First-principles data

formula	system	method	remark	shortest distance from the molecule's H to an inhibitor's C [Å]	height of the precursor's Mo above the undisturbed layer's top heavy atom [Å]	net Bader charge of the adsorbed molecule [e]
clean (100) surface of TiN	bis(ethylbenzene)molybdenum adsorbed on a full inhibitor layer of butanethiol (bound by BuSH → C4H9S* + ½ H2; 5.6 per nm²), 1.78 nm² periodic slab model	r²SCAN+rVV10	its electronic state is in doubt; the reference layer relaxed to a lower form	2.68	4.5	0.17